First-principles data

Calculations on a pair made of the vanadium interstitial and Au at a substitutional site in diamond cubic silicon (space group Fd-3m, No. 227) (charge +2, spin 1, about C2v symmetry, nucleus: Si with 4 Si at 2.35 to 2.36 Å, 4.8 Å from the atom with the most spin, mean of 2 alike) with r2SCAN on HSE06 geometries (remark: the isotropic part lacks core polarization) yield an isotropic HFCC of ²⁹Si of -9.32 MHz and an anisotropic part b of the silicon-29 hyperfine interaction (where A∥ = a + 2b) of 0.66 MHz. With HSE06 hybrid DFT, we obtain for a pair made of a vanadium-for-Si substitution and a Cl-for-C substitution in 4H-silicon carbide (space group P6<sub>3</sub>mc, No. 186) (4H polytype, charge +3, spin 1/2, on the quasi-cubic site of C and the quasi-cubic site of Si, about Cs symmetry, nucleus: Si with 4 C at 1.87 to 1.90 Å, 3.21 Å from the atom with the most spin, mean of 2 alike) (remark: the isotropic part lacks core polarization) an isotropic HFCC of ²⁹Si of -8.53 MHz and an anisotropic part b of the silicon-29 hyperfine interaction (where A∥ = a + 2b) of -0.64 MHz.